We ran r2SCAN ΔSCF on r2SCAN+rVV10 geometries on a C atom (in a molecule with no bond to the surface; bonded to 3 H and C; one of 2 alike) of intact adsorbed 3-hexyne on hydroxylated alpha-phase Al2O3 (0001) with 15.3 × 10¹⁴ bridging OH groups per cm² (coverage 0.73 per nm²) (remark: not checked against measurements) and found that its core-level C 1s binding-energy shift (relative to C bonded to 3 H and C in gaseous hexyne) is -0.95 eV, its initial-state part of the C 1s shift (relative to C bonded to 3 H and C in gaseous hexyne) is -0.08 eV and its final-state (screening) part of the C 1s shift (relative to C bonded to 3 H and C in gaseous hexyne) is -0.87 eV.

When Mo on C's site in C (Fd-3m) (charge +2, atom: C with 3 C at 1.47 to 1.62 Å and 1 Mo at 1.81 Å, 1.8 Å from the defect) is calculated with HSE06 ΔSCF on r2SCAN geometries (remark: such values missed their lab check; one k-point can split like atoms by about 0.3 eV), the C 1s BE shift vs. pristine crystal is 1.25 eV.

When a C atom (bonded to 1 H at 1.10 Å and 3 Si at 1.86 to 1.87 Å; bonded to the added H; 1.0 Å into the 4H-SiC from the interface at the Si face (0001) of 4H-SiC) at a Si vacancy with added 2 H (charge 0; 3.0 Å into the 4H-SiC from the interface at the Si face (0001) of 4H-SiC) in a stack of 4H-SiC/SiO2 heterostructure formed on the polar faces is calculated with r2SCAN ΔSCF on HSE06 geometries (remark: atoms' shifts narrowly missed their lab check; one small model of the interface), the C 1s core-level shift relative to the same atom in the defect-free structure is 0.10 eV.

We ran r2SCAN ΔSCF on r2SCAN+rVV10 geometries on a C atom (bonded to 2 C and F) of intact adsorbed hexafluorobutadiene on bare MgO(100) (coverage 0.71 per nm²) (remark: not checked against measurements; at best metastable, as a reacted form is lower) and found that its core-level shift of C 1s relative to C bonded to 2 C and F in gaseous C4F6 is -2.62 eV, its initial-state part of the C 1s shift (relative to C bonded to 2 C and F in gaseous C4F6) is -1.68 eV and its final-state (screening) part of the C 1s shift (relative to C bonded to 2 C and F in gaseous C4F6) is -0.94 eV.

When a C atom (bonded to 2 H, O and C) of intact adsorbed EtOH on clean Si(111)-(2×2) adatom–rest-atom surface (coverage 0.65 per nm²) is calculated with HSE06 ΔSCF on r2SCAN+rVV10 geometries (remark: not checked against measurements; the real surface's full reconstruction is left out; less sure, as electrons probably drifted into a level that the hole pulls down), the C 1s CLS relative to the free EtOH molecule, C bound to 2 H, O and C is 0.22 eV.

We ran HSE06 ΔSCF on r2SCAN+rVV10 geometries on a C atom (in C6H14N; bonded to H, N and 2 C; one of 2 alike) of the adsorbed product of the step SiH3(NiPr2) → SiH3* + NiPr2* on bare GaAs (110) substrate (coverage 0.74 per nm²) (remark: not checked against measurements; the product may have lower forms) and found that its core-level C 1s binding-energy shift (relative to C bonded to H, N and 2 C in gaseous SiH3(NiPr2)) is -1.62 eV.

When a C atom (in C16H41HfN4; bonded to 2 H, N and C; C-N 1.49 Å, C-C 1.51 Å; one of 3 alike) of reacted Hf(NEt2)4 (turned into C16H41HfN4 (with H from the slab, on O)) on am-SiO2 with a surface OH concentration of 4.1 per nm² (coverage 0.34 per nm²) is calculated with HSE06 ΔSCF on r2SCAN+rVV10 geometries (remark: not checked against measurements; one small patch, and a learned potential made the glass; the surface is metastable, as it has a lower form; other products may be lower), the core-level C 1s binding-energy shift (relative to C bonded to 2 H, N and C in gaseous Hf(NEt2)4, a mean over 8 such atoms) is 0.84 eV.

We ran HSE06 ΔSCF on r2SCAN+rVV10 geometries on a C atom (in a molecule with no bond to the surface; bonded to 3 H and Hf) of intact adsorbed Hf(MeCp)2Me(OMe) on β-Si3N4 (0001) with surface densities of 6.0 nm⁻² for NH2 and 6.0 nm⁻² for NH (coverage 0.67 per nm²) (remark: not checked against measurements) and found that its core-level C 1s binding-energy shift (relative to C bonded to 3 H and Hf in gaseous Hf(MeCp)2Me(OMe)) is -0.93 eV.

We ran RPBE ΔSCF on r2SCAN+rVV10 geometries on a C atom (bonded to H and 2 C; one of 2 alike) of intact adsorbed CoCp2 on bare cubic TaN(100), distorted (coverage 0.65 per nm²) (remark: not checked against measurements; the thin slab distorts; the surface is metastable, as it has a lower form; partly dissociated, with a bond stretched by over 18%; the slab is probably too thin, so it may be 0.4 eV off) and found that its EB(C 1s) + Φ(adsorbate-free surface) − EB(C 1s of C bonded to 4 H in gas-phase CH4) is -3.21 eV.

We ran r2SCAN ΔSCF on r2SCAN+rVV10 geometries on a C atom (bonded to 2 H, C and Al; one of 2 alike) of intact adsorbed AlEt3 on fluorinated m-HfO2(-111) slab with 18.3 F atoms per nm² of surface (coverage 0.76 per nm²) (remark: not checked against measurements; the surface is metastable, as it has a lower form; partly dissociated, with a bond stretched by over 18%; a bond of the surface opens) and found that its C 1s core-level shift vs. C bonded to 2 H, C and Al in gas-phase Al(C2H5)3 is 0.13 eV, its C 1s ΔBE (initial state) relative to C bonded to Al, C and 2 H in gaseous AlEt3 is 1.06 eV and its core-hole screening contribution to the C 1s BE shift, referenced to C bonded to 2 H, C and Al in gaseous Al(C2H5)3 is -0.93 eV.

We ran r2SCAN ΔSCF on r2SCAN+rVV10 geometries on a C atom (in C2H5Zn; bonded to 2 H, C and Zn) of reacted ZnEt2 (split into C2H5Zn (on O) and C2H5 (on Zn)) on hydroxylated wurtzite ZnO(0001), with 5.6 bridging OH per nm² (coverage 0.92 per nm²) (remark: not checked against measurements; the slab has an unscreened polarization field; other products may be lower) and found that its core-level C 1s binding-energy shift relative to C bonded to 2 H, C and Zn in gaseous ZnEt2 is -2.55 eV, its initial-state contribution to the C 1s core-level shift relative to C bonded to 2 H, C and Zn in gas-phase ZnEt2 is -1.54 eV and its final-state (screening) part of the C 1s shift (relative to C bonded to 2 H, C and Zn in gaseous ZnEt2) is -1.01 eV.

We ran HSE06 ΔSCF on r2SCAN+rVV10 geometries on a C atom (bonded to 3 H and N; one of 8 alike) of intact adsorbed Hf(NMe2)4 on bare hexagonal La2O3(0001) surface (coverage 0.83 per nm²) (remark: not checked against measurements; a little less sure, as it converged slowly) and found that its C 1s core-level shift (CLS) vs. C bonded to 3 H and N in gas-phase TDMAH, averaged over 8 such atoms is -0.82 eV.